[PET-MAD-S 1.6 (machine-learned potential)] trigonal AsPdS4V2 (P312, trigonal): volume = 16.5 Å³ per atom
[MACE-MPA-0 (machine-learned potential)] orthorhombic Co3FeNi4 (Immm, orthorhombic), (100) in-plane biaxial strain of +1.6%: volume = 11.2 Å³ per atom
[PBEsol+D3] HgSnBi (I4mm) (remark: doubtful: it relaxed to a cell whose proportions differ from the given one's by over 8%): density of states within about 0.2 eV of the Fermi level = 0.510 states/eV per atom, mean Fermi velocity = 10.43 10⁵ m/s
[r²SCAN] tetragonal IrNi2Ta (P4/mmm, tetragonal), using the TaCoNi2 cell parameters: transverse speed of sound in a polycrystal = 3.226 km/s, elastic Debye temperature = 471.0 K
[WC] orthorhombic Pb4Se2SnTe3 (Imm2, orthorhombic), (010) in-plane biaxial strain of +1.5%: hole mass (harmonic mean over directions) = 0.130 m_e
[OFR2] tetragonal Al5Cu4Fe (P4/mmm, tetragonal): reflectance at 589 nm = 68.34 %, refractive index at 589 nm = 3.006, extinction coefficient at 589 nm = 4.683, refractive index at 193 nm = 1.220, extinction coefficient at 193 nm = 2.219
[MS2] MgGa2SnN4 (Amm2) (remark: doubtful: it includes the strain energy of another functional's geometry): energy relative to the I-42m order = 58.84 meV/atom
[GGA-PBEsol] cubic Li2O8TaTi3 (P4332, cubic): bulk modulus = 133 GPa
[r²SCAN] TiAl7 (Fm-3m), +1% biaxial strain in the (001) plane: density = 3.066 g/cm³, mean distance to the nearest neighbour = 2.821 Å, shortest distance from Al to its first shell of neighbours = 2.821 Å, longest distance from Al to its first shell of neighbours = 2.849 Å, strain normal to the (001) plane = -1.012 %
[r²SCAN] Fe13Ge3 (Pm-3m), +1.5% uniaxial strain along [110], other dimensions held: magnetic moment = 2.11 μB per atom
[mBEEF] tetragonal Co4Ga3Mo (I4/mmm, tetragonal): density of states within about 0.2 eV of the Fermi level = 0.359 states/eV per atom, spin polarisation near the Fermi level = 51.44 %, largest spin moment on one atom = 0.927 μB
[HSE06] monoclinic GePt2Se2Sn (P21, monoclinic), (001) in-plane biaxial strain of -1.5%: lattice constant a = 6.066 Å, lattice constant b = 6.037 Å, lattice constant c = 6.257 Å, density = 10.72 g/cm³, mean distance to the nearest neighbour = 2.504 Å, shortest distance from Pt to its first shell of neighbours = 2.480 Å